Computed values

compound	space group	functional	result	measured
monoclinic Ba$_2$GeSe$_4$	P2$_1$/m	r²SCAN+rVV10	electron effective mass m$_e$* along the b direction 0.32 m0; effective mass m$_n$* for electrons 24° away from the c axis 0.52 m0; effective electron mass at 24° to the a* axis 1.8 m0	-
triclinic Tl$_2$GeS$_3$	P$\bar{1}$	hybrid DFT (HSE06)	calculated VBM–CBM gap 2.19 eV	band gap 2.3 eV
orthorhombic rubidium metatitanate	Cmce	DFT (r2SCAN)	Pugh's ratio B/G 2.09; longitudinal wave speed c$_L$ 3.92 km s⁻¹; transverse speed of sound 2.12 km s⁻¹; average acoustic velocity 2.37 km s⁻¹; θ$_D$ 260 K; amorphous limit of the lattice thermal conductivity 0.62 W/m-K	-
tetragonal TlSb$_4$F$_{13}$	I$\bar{4}$	r²SCAN shifted to the HSE06 gap	refractive index n (λ → ∞) 1.69; high-frequency dielectric constant 2.87; refractive index at 589 nm 1.72; birefringence in the long-wavelength limit 0.029; Δn at 589 nm 0.032; ν$_d$ 37	-